First-principles data

When Zn3SeTe2 in Imm2 is calculated with HSE06 hybrid DFT, the mean electron effective mass is 0.12 m_e.
We ran r2SCAN meta-GGA on AgScBaS2Se in Cmcm and found that its lowest optical phonon at the zone centre (negative if imaginary) is 40.06 cm⁻¹, its mean electronic relative permittivity is 6.822 and its long-wavelength refractive index (mean over directions) is 2.612.
When intermetallic La2Ru2Zn in Immm is calculated with r²SCAN+rVV10, the density of states within about 0.2 eV of the Fermi level is 0.542 states/eV per atom.
We ran PET-OMAD-S (machine-learned potential) on Al3Mo3Nb2TaTi3 in Cmm2 and found that its volume is 16 Å³/atom.